Computed values

Task: estimate the DFT-LDA result for TiPd6Ge3Si3 (P3m1) (remark: not the ground state; doubtful: it includes the strain energy of another functional's geometry).
Answer: ΔHf -0.37 eV atom⁻¹

Q: What does TPSS give for ZnB4Pb (Pmmm) (remark: doubtful: it includes the strain energy of another functional's geometry)?
A: The ΔHf is 0.59 eV atom⁻¹.

Task: estimate the PBE+D3(BJ) result for MoWSe4 (P-3m1).
Answer: ΔHf -0.62 eV atom⁻¹

Q: What does RPBE give for TiNbCl6 (Fm-3m)?
A: The ΔHf is -1.37 eV atom⁻¹.

Q: What does DFT (r2SCAN) give for 211 MAX phase Zr2AlC?
A: The ΔHf is -0.78 eV atom⁻¹.

Task: estimate the DFT (PBE) result for Nb2WRuO8 (Cmm2).
Answer: ΔHf -2.13 eV atom⁻¹

Q: What does revTPSS give for TaSbO5 (I4mm) (remark: doubtful: it includes the strain energy of another functional's geometry)?
A: The ΔHf is -1.84 eV atom⁻¹.

Task: estimate the DFT (PBEsol) result for IrRhPt6 (P-6m2).
Answer: ΔHf 0.10 eV atom⁻¹